Computed values

compound, space group, method, result
OS2Sb2, No. 12, r2SCAN+rVV10, electron effective mass at 2° from the a axis 0.18 m_e; effective electron mass in the b direction 1.9 m_e; electron effective mass me* at 2° from the (001) normal 9.3 m_e
Co7O12Sb2, No. 5, r2SCAN+U, effective electron mass in the b direction 0.38 m_e; electron mass 20° off the [10−1] direction 0.39 m_e; effective mass of electrons in the [101] direction 0.41 m_e